First-principles data

slab model of the antipolar orthorhombic Pbca ZrO2 (201) surface (free-standing, 5 cation layers), indexed on a 10.1 × 5.3 × 5.1 Å cell, bare; r2SCAN+rVV10 (remark: not checked against measurements; it may have no barrier to the lower form; only metastable); σ_surf along the 5.26 Å cell vector (tension-positive convention): -0.66 N/m; tension-positive surface stress at right angles to the cell's 5.26 Å side: 5.39 N/m; magnitude of the surface stress f_xy (x along the 5.26 Å cell edge): 0.20 N/m